Calculated properties

crystal & system & theory & result \\
\hline
gaseous Fe(chd)(CO)3 & name: tricarbonyl(1,3-cyclohexadiene)iron & ωB97X-D3(BJ) & Hirshfeld charge q(Fe) 0.00 e; Hirshfeld charge on the 1,3-cyclohexadiene ligand 0.00 e; minimum Hirshfeld charge on a single CO ligand -0.01 e; most positive Hirshfeld charge on a single CO ligand 0.00 e \\
gaseous Fe(CO)4(PMe3) & name: tetracarbonyl(trimethylphosphine)iron & ωB97X-D3(BJ) & Hirshfeld charge q(Fe) -0.13 e; minimum Hirshfeld charge on a single CO ligand -0.08 e; most positive Hirshfeld charge on a single CO ligand 0.00 e; Hirshfeld charge of the P(CH3)3 ligand 0.36 e \\